DFT results

According to vdW-DF, B3P2N (Cmcm) (remark: doubtful: the gap is so narrow that the bands may be crossed or inverted) has a calculated band gap of 0.03 eV.

At the HSE06 level, Sc4In4Te7Se (R3m) shows a calculated band gap of 0.31 eV.

At the HSEsol level, the (10-10) face of C14 Laves phase LuRe2 (13.8 Å thick) shows a calculated band gap of 0.00 eV.

According to HSE06, MgZnGaPN4 (Pc) has a calculated band gap of 3.91 eV.

At the HSE06 level, the (100) face of Pb2HgS3 (C2/m) (18.0 Å thick) shows a calculated band gap of 1.25 eV.

At the LDA level, a sheet of TaMoS3Se (Pmc21) (1-layer) shows a calculated band gap of 0.00 eV.

According to optPBE-vdW, the (001) face of HfZn2Ga2 (Cmcm) (7.7 Å thick) has a calculated band gap of 0.00 eV.

At the LDA level, a sheet of ZrTi2Se6 (C2/m) (2L) shows a calculated band gap of 0.00 eV.

At the HSE06+D3(BJ) level, a sheet of HfZrS2Te2 (P2/m) (1-layer) (remark: doubtful: the run may have ended in a false, metastable or unconverged electronic or spin state) shows a calculated band gap of 0.00 eV.

At the HSE06 level, a (001) film of ZrPdIn2 (about 10 Å thick (on the ordered crystal's own axes), with Ga for the outermost In) shows a calculated band gap of 0.00 eV.

At the HISS level, the (001) face of NaGaAs (C2/m) (21.3 Å thick) shows a calculated band gap of 1.02 eV.

At the r2SCAN level, the (110) face of Rh4Al (I4/m) (4.2 Å thick) shows a calculated band gap of 0.00 eV.

According to LDA, the (11-20) face of WMo2Ru3 (P-6m2) (8.2 Å thick) has a calculated band gap of 0.00 eV.

At the MVS level, Mn5FeC2 (Pmn21) shows a calculated band gap of 0.00 eV.

At the HSE06 level, the (11-20) surface of Rb4SeTe (R-3m) (11.6 Å film) shows a calculated band gap of 2.26 eV.

According to HSE06, the (101) face of BaMn2Ge2 (I4/mmm) (3.8 Å thick) has a calculated band gap of 0.00 eV.

At the HSE06+D3 level, a sheet of Sr2SnI6 (C2/m) (1-layer) shows a calculated band gap of 3.21 eV.

At the HSE06 level, the (010) face of SrLa7 (Immm) (11.4 Å thick) shows a calculated band gap of 0.00 eV.

At the HSE06 level, the (100) surface of MgGa2Al2 (I4/mmm) (8.2 Å film) shows a calculated band gap of 0.00 eV.

According to BEEF-vdW, Pt3Zn2 (P4/mmm) has a calculated band gap of 0.00 eV.

At the HSE06 level, CaMgN12 (F222) shows a calculated band gap of 4.37 eV.

According to r2SCAN, VMoNi12InGa (I4mm) has a calculated band gap of 0.00 eV.

At the HISS level, the (10-10) face of InAl2P2As (P63mc) (10.4 Å thick) shows a calculated band gap of 1.83 eV.

At the r2SCAN level, the (10-11) face of RhPt4 (R-3m) (4.8 Å thick) shows a calculated band gap of 0.00 eV.